low-density a-InGaZnO4 (ρ = 5.53 g/cm³), Zn atom (bonded to 5 O; 2.93 Å from the defect) at interstitial H (charge +1; as a hydroxyl; nearest metals Zn at 2.4 Å, Ga at 2.7 Å, Zn at 2.8 Å, Ga at 2.8 Å and Zn at 2.9 Å)
functional: HSE06 on r2SCAN geometries
remark: such values missed their lab check; a learned potential made the glass
C_Q(⁶⁷Zn): -21.0 MHz

a-GaZnO (Ga:Zn = 1:1), Zn atom (bonded to 4 O; 2.90 Å from the defect) (the lower in coupling of 2 such) at interstitial H (charge -1; as H on metal; nearest metals Zn at 1.6 Å, Zn at 1.8 Å, Ga at 2.8 Å, Zn at 2.9 Å and Zn at 2.9 Å)
functional: HSE06 on r2SCAN geometries
remark: such values missed their lab check; a learned potential made the glass; usually not the lowest form at this charge
C_Q(⁶⁷Zn): -18.4 MHz

a-GaZnO (Ga:Zn = 1:5), Zn atom (with a share of the trapped electrons; neighbours O at 1.97, 1.98 and 2.12 Å; nearest metal Zn at 2.49 Å; 1.86 Å from the defect) at an O vacancy (charge 0; the missing O was bonded to 1 Ga and 3 Zn; nearest metals Zn at 1.4 Å, Zn at 1.8 Å, Zn at 1.9 Å, Ga at 3.0 Å and Zn at 3.4 Å)
functional: r2SCAN
remark: such values missed their lab check; a learned potential made the glass; includes a lasting rearrangement of the glass
C_Q(⁶⁷Zn): 18.3 MHz
EFG tensor asymmetry: 0.79

a-InZnO (In:Zn = 1:3), Zn atom (bonded to 4 O; 3.82 Å from the defect) at an O vacancy (charge +2; the missing O was bonded to 1 In and 3 Zn; nearest metals Zn at 2.3 Å, Zn at 2.3 Å, Zn at 2.5 Å, In at 2.5 Å and Zn at 3.1 Å)
functional: HSE06 on r2SCAN geometries
remark: such values missed their lab check; a learned potential made the glass; includes a lasting rearrangement of the glass
C_Q(⁶⁷Zn): 23.9 MHz

amorphous In-Ga-Zn oxide (In:Ga:Zn = 3:1:1), Zn atom (with a share of the trapped electrons; neighbours O at 1.98, 1.99 and 2.04 Å; nearest metal In at 2.57 Å; 1.54 Å from the defect) at an O vacancy (charge 0; the missing O was bonded to 2 In and 2 Zn; nearest metals Zn at 1.5 Å, In at 1.9 Å, In at 2.3 Å, Zn at 2.3 Å and Zn at 3.5 Å)
functional: r2SCAN
remark: such values missed their lab check; a learned potential made the glass; it may ionize in a larger cell
C_Q(⁶⁷Zn): -11.0 MHz
EFG tensor asymmetry: 0.49

amorphous In-Zn oxide (In:Zn = 2:1), Zn atom (bonded to 5 O at 1.95 to 2.32 Å), defect-free, quenched sample 7
functional: LAK on r2SCAN geometries
remark: such values missed their lab check; a learned potential made the glass
C_Q(⁶⁷Zn): -10.4 MHz

amorphous In-Ga-Zn oxide (In:Ga:Zn = 1:1:4), Zn atom (bonded to 4 O; 2.33 Å from the defect) at an O vacancy with one H 3.6 Å away (charge -1; as H on metal; the missing O was bonded to 2 In and 2 Zn; the metals nearest to the vacant site are In at 1.8 Å, In at 2.1 Å, Zn at 2.3 Å, Zn at 2.4 Å and In at 3.5 Å)
functional: r2SCAN
remark: such values missed their lab check; a learned potential made the glass; it may ionize in a larger cell; metals trap two of the electrons, and in HSE06 such forms are almost never as stable as charge +1
C_Q(⁶⁷Zn): 49.5 MHz
EFG tensor asymmetry: 0.71

amorphous In-Ga-Zn oxide (In:Ga:Zn = 1:2:1), Zn atom (bonded to 4 O; 3.97 Å from the defect) at interstitial H (charge +1; as a hydroxyl; nearest metals Zn at 2.3 Å, In at 2.4 Å, Ga at 2.6 Å, In at 2.6 Å and Ga at 2.8 Å)
functional: LAK on r2SCAN geometries
remark: such values missed their lab check; a learned potential made the glass
C_Q(⁶⁷Zn): 25.2 MHz

amorphous In-Ga-Zn oxide (In:Ga:Zn = 2:1:3), Zn atom (bonded to 4 O at 1.91 to 2.24 Å), defect-free, quenched sample 7
functional: LAK on r2SCAN geometries
remark: such values missed their lab check; a learned potential made the glass
C_Q(⁶⁷Zn): 33.5 MHz

amorphous In-Zn oxide (In:Zn = 1:2), Zn atom (bonded to 4 O at 1.95 to 2.07 Å) (the higher in coupling of 2 such), defect-free, quenched sample 6
functional: r2SCAN with semicore states
remark: such values missed their lab check; a learned potential made the glass
C_Q(⁶⁷Zn): 15.6 MHz

amorphous oxide with a metal composition of In:Ga:Zn = 1:3:6, Zn atom (bonded to 4 O; 3.42 Å from the defect) (the higher in coupling of 2 such) at an O vacancy with one H 2.5 Å away (charge -1; as H on metal; the missing O was bonded to 1 Ga and 2 Zn; the metals nearest to the vacant site are Zn at 1.3 Å, Ga at 1.7 Å, Ga at 2.8 Å, Zn at 2.9 Å and Zn at 3.4 Å)
functional: LAK on r2SCAN geometries
remark: such values missed their lab check; a learned potential made the glass; metals trap two of the electrons, and in HSE06 such forms are almost never as stable as charge +1
C_Q(⁶⁷Zn): 21.6 MHz

a-GaZnO (Ga:Zn = 1:2), Zn atom (bonded to 4 O at 1.89 to 2.02 Å) (the lower in coupling of 2 such), defect-free, quenched sample 7
functional: LAK on r2SCAN geometries
remark: such values missed their lab check; a learned potential made the glass
C_Q(⁶⁷Zn): -19.5 MHz

amorphous In-Ga-Zn oxide (In:Ga:Zn = 5:1:6), Zn atom (neighbours O at 1.91, 1.93, 1.95 and 2.05 Å; nearest metal Ga at 3.00 Å; 3.68 Å from the defect) at interstitial H (charge +1; as a hydroxyl; nearest metals Zn at 2.4 Å, Ga at 2.5 Å, In at 2.7 Å, In at 2.7 Å and In at 3.0 Å)
functional: LAK on r2SCAN geometries
remark: such values missed their lab check; a learned potential made the glass; includes a lasting rearrangement of the glass
C_Q(⁶⁷Zn): 20.3 MHz
EFG tensor asymmetry: 0.43

amorphous In-Ga-Zn oxide (In:Ga:Zn = 3:1:2), Zn atom (bonded to 5 O; 3.90 Å from the defect) at an O vacancy (charge 0; the missing O was bonded to 3 In and 1 Ga; nearest metals In at 1.5 Å, Ga at 1.8 Å, In at 2.3 Å, In at 2.4 Å and Zn at 3.0 Å)
functional: LAK on r2SCAN geometries
remark: such values missed their lab check; a learned potential made the glass; it may ionize in a larger cell; the sign means little, as η is near 1
C_Q(⁶⁷Zn): 14.3 MHz

amorphous In-Zn oxide (In:Zn = 1:5), Zn atom (with a share of the trapped electrons; neighbours O at 1.94 and 2.06 Å; nearest metal Zn at 2.43 Å; 2.04 Å from the defect) at interstitial H (charge -1; as a hydroxyl; nearest metals Zn at 2.0 Å, Zn at 2.3 Å, Zn at 2.5 Å, Zn at 2.5 Å and Zn at 2.8 Å)
functional: HSE06 on r2SCAN geometries
remark: such values missed their lab check; a learned potential made the glass; it may ionize in a larger cell; metals trap two of the electrons, and in HSE06 such forms are almost never as stable as charge +1
C_Q(⁶⁷Zn): 41.5 MHz
EFG tensor asymmetry: 0.85

amorphous oxide with a metal composition of In:Ga:Zn = 2:1:2, Zn atom (bonded to 5 O; to 4 O without the defect; 2.60 Å from the defect) at interstitial H (charge -1; as a hydroxyl; nearest metals Ga at 2.3 Å, Ga at 2.5 Å, Ga at 2.6 Å, Zn at 2.6 Å and In at 2.6 Å)
functional: HSE06 on r2SCAN geometries
remark: such values missed their lab check; a learned potential made the glass; metals trap two of the electrons, and in HSE06 such forms are almost never as stable as charge +1; includes a lasting rearrangement of the glass
C_Q(⁶⁷Zn): 20.6 MHz

amorphous Ga-Zn oxide (Ga:Zn = 2:1), Zn atom (bonded to 4 O; 3.03 Å from the defect) at interstitial H (charge +1; as a hydroxyl; nearest metals Zn at 2.3 Å, Ga at 2.4 Å, Ga at 2.9 Å, Zn at 3.0 Å and Ga at 3.1 Å)
functional: r2SCAN
remark: such values missed their lab check; a learned potential made the glass; includes a lasting rearrangement of the glass
C_Q(⁶⁷Zn): -25.4 MHz
EFG tensor asymmetry: 0.58

a-InZnO (In:Zn = 1:1), Zn atom (bonded to 4 O at 1.85 to 2.05 Å), defect-free, quenched sample 6
functional: r2SCAN with semicore states
remark: such values missed their lab check; a learned potential made the glass
C_Q(⁶⁷Zn): -27.0 MHz

amorphous oxide with a metal composition of In:Ga:Zn = 2:1:1, Zn atom (bonded to 4 O; 2.72 Å from the defect) at interstitial H (charge -1; as H on metal; nearest metals Ga at 1.6 Å, In at 2.6 Å, Ga at 2.7 Å, Zn at 2.7 Å and Ga at 2.8 Å)
functional: LAK on r2SCAN geometries
remark: such values missed their lab check; a learned potential made the glass; usually not the lowest form at this charge
C_Q(⁶⁷Zn): 30.2 MHz

amorphous oxide with a metal composition of In:Ga:Zn = 1:3:2, Zn atom (bonded to 4 O; 3.48 Å from the defect) at interstitial H (charge +1; as a hydroxyl; nearest metals Zn at 2.3 Å, Ga at 2.3 Å, Zn at 2.8 Å, Ga at 2.9 Å and Ga at 3.0 Å)
functional: LAK on r2SCAN geometries
remark: such values missed their lab check; a learned potential made the glass; includes a lasting rearrangement of the glass
C_Q(⁶⁷Zn): -25.9 MHz